The band of the O-H stretch of weakly hydrogen-bonded OH bonded to Si and Sn (one mode per cell) at the reacting site after the step Sn-O-H* + HfCl4 → Sn-O-HfCl3* + HCl (earlier: SnCl4 binds at O-H and loses Cl as HCl, then H2O replaces the grafted group's Cl with OH, releasing HCl (three times)) on hydroxylated (101) face of α-cristobalite SiO$_2$ with 4.9 OH nm⁻² present as single silanols (1.6 nm² per periodic cell) was studied in GGA-PBEsol (remark: not checked against measurements; the product may have lower forms; rough, from few k-points), where its infrared intensity (per cell, summed over both in-plane directions) equals 750 km/mol.